[DFT (r2SCAN)] ordered Sn0.25Si0.25Ge0.5 in Pm, neutral Ge monovacancy (VGe) (next to 2 Si and 2 Sn), calculated in a cell of 32 atoms: calculated energy separation between the highest filled and lowest empty states = 0.000 eV